Calculated properties

When a neutral nitrogen vacancy (site 2 of 2) in Al4N3P (space group Cmc2_1, #36) (48-atom cell, μi = μi(pure element)) is calculated with PBEsol, the defect formation energy is 4.5 eV.
When Zr4GaSi (space group P4/mcc, #124) is calculated with SevenNet-0 (machine-learned potential), the min. optical phonon freq. at Γ (imag. as negative) is 87.70 cm⁻¹.